Simulation summary

## Ga-Zn-O in the amorphous phase (Ga:Zn at. ratio 2:1), O atom (bonded to 1 Ga and 2 Zn; to 1 Ga and 3 Zn without the defect; 3.00 Å from the defect) at an O vacancy with one H 2.5 Å away (charge -1; as H on metal; the missing O was bonded to 2 Ga and 2 Zn; the metals nearest to the vacant site are Zn at 1.6 Å, Ga at 2.1 Å, Ga at 2.2 Å, Zn at 2.4 Å and Ga at 3.6 Å)
LAK on r²SCAN geometries results
remark: such values missed their lab check; a learned potential made the glass; metals trap two of the electrons
oxygen-17 quadrupolar coupling C_Q: 3.97 MHz